Calculated properties

According to rev-vdW-DF2, surface-bound Al(N(CH3)2)2 on Al3Ti(110) with aluminum termination has a shortest Al-Ti distance (adsorbate Al, surface Ti) of 2.56 angstrom, a shortest bond from adsorbate Al to surface Al of 2.76 angstrom, a shortest N-Al distance (adsorbate N, surface Al) of 2.13 angstrom, an Al-N bond length of the adsorbed species of 1.95 angstrom and a C-N bond length of the adsorbed species of 1.48 angstrom.
According to r2SCAN+rVV10, TiCp(NMe2)3 adsorbed on α-cristobalite SiO2(101) with 4.9 single silanols per nm² (coverage 0.61 per nm², intact) has a surface deformation energy of 0.28 eV, a distortion energy of the adsorbate, E_dist,ads of 0.09 eV, an adsorbate-slab interaction energy, excluding deformation energies of -1.43 eV and a nonlocal correlation contribution to the adsorption energy (dispersion) of -0.57 eV.
According to r2SCAN meta-GGA, a C dangling bond (backed by three Si) with added H near the interface of nitrided SiO2 on the polar faces of 4H-SiC (1.0 Å into the 4H-SiC from interface 2, the C face, (000-1), of 4H-SiC against nitrided SiO2) (remark: one site in one model; a lower structure may be missing; the same calculation in HSE06 missed its lab check) has a binding energy (positive if bound) relative to interstitial H 4.9 Å into the 4H-SiC (Fermi level at the VBM of 4H-SiC) of 2.95 eV, a binding energy (positive if bound) relative to interstitial H 4.9 Å into the 4H-SiC (Fermi level at mid-gap of 4H-SiC) of 4.26 eV and a binding energy (positive if bound) relative to interstitial H 4.9 Å into the 4H-SiC (Fermi level at the CBM of 4H-SiC) of 1.85 eV.
According to ωB97M-V//ωB97X-D3(BJ), gaseous ZnEt(OEt) (name: ethoxo(ethyl)zinc) has a cation energy change on optimisation from the neutral molecule's geometry of -0.33 eV.
According to DFT (PBEsol), substitutional tungsten on the silicon site in zinc-blende GeSi (ordered model, neutral, 2 unpaired electrons) (remark: from a small supercell, whose images affect the defect strongly) has an onsite force constant Φ_ii of the tungsten atom along any direction of 15.8 eV/Å².
At the r2SCAN meta-GGA level, a free-standing [111] NW (diameter 0.64 nm) of cubic rhodium silicide (RhSi) in P2_13 (20 atoms per repeat, as Rh10Si10, 300 K, current along the wire) (remark: not checked against measurements; gapped, so only thermal carriers conduct and the value is very unsure) shows a ballistic conductance G_b of 0.163 G₀, a ballistic conductance per unit cross-sectional area of 0.0399 ×10¹⁵ S/m², a ballistic conductance per unit area relative to bulk of 0.400 and a fraction of bulk conductivity at the same constant scattering time of 0.205.
At the r2SCAN+rVV10//rev-vdW-DF2 level, the reaction Al(hfac)I2* → Al(hfac)I* + I* on Al-terminated θ-CuAl2(001) (hfac: hexafluoroacetylacetonate) (remark: the same calculation in rev-vdW-DF2 missed its lab check; an earlier saddle may be higher; the top lies below the separated reactants or products) shows an E_TS − E(gas-phase reactant) of -3.18 eV.
According to r2SCAN+rVV10, a wurtzite-type Ga0.67Sc0.33N(0001) capacitor with Ti-terminated TiN(111) electrodes at zero bias (8 cation planes thick, ordered alloy with zigzag chains of the rarer cation, rock-salt TiN strained to fit the film, single domain) (remark: not checked against measurements; an interface reacted) has a film-center-to-bulk ratio of out-of-plane polarization of 99 %.